Calculations on a Ga atom (neighbours O at 1.85, 1.85 and 1.88 Å; nearest metal Ga at 2.78 Å; 1.86 Å from the defect) with the most spin in its sphere at an O vacancy holding one H (charge 0; as H on metal; the missing O was bonded to 1 Ga and 2 Zn; nearest metals Zn at 1.8 Å, Ga at 1.9 Å, Zn at 2.0 Å, Zn at 2.7 Å and Zn at 3.3 Å) in amorphous InGaZnO4 (a-InGaZnO4) with DFT-r2SCAN (remark: a learned potential made the glass; it may ionize in a larger cell; this form is never the stable one in HSE06) yield a s-like net spin within the atom's PAW radius of 0.126 electrons, a l = 1 projected spin population in the atom's PAW augmentation sphere of 0.121 electrons and a d contribution to the atomic spin moment inside the PAW sphere of 0.004 electrons.